Simulation summary

La3Zn2Al, thin (110)-oriented layer, ca. 13 Å thick; DFT-PBEsol; calculated band gap: 0.00 eV
scheelite-type LuPO4, (001) face, d_slab = 11.0 Å; HISS; electron affinity: 1.55 eV
BaSr2Zn in P4/mmm, (110) surface, 11.2 Å film; optB88-vdW (remark: doubtful: it includes the strain energy of another functional's geometry); surface formation energy: 0.66 J m⁻²
tetragonal MgAu6 in #123, silver-on-gold substitution (8-fold site), substituted fraction x = 1/24; hybrid DFT (HSE06); DOS within ~0.4 eV of EF: 0.239 states/eV per atom
hexagonal Ti3Nb3Ge2Si in #189, (10-10) face, d_slab = 17.7 Å; DFT (r2SCAN); DOS within ~0.2 eV of EF: 0.581 states/eV per atom
In3Ga3PAs5 in Cm, Zn substituting for Ga (site 2 of 3), 1 in 9; DFT (r2SCAN) (remark: doubtful); substitution energy E_sub: 0.66 eV
rhombohedral La3YO6 in #148, titanium-on-yttrium substitution (site 1 of 2), substituted fraction x = 1/4; r²SCAN+rVV10; total magnetic moment per cell: 1 μB; maximum spin magnetic moment on a single atom: 0.654 μB
rhombohedral La3Au3As2PH3 in #146; r²SCAN+rVV10; formation energy: -0.93 eV per atom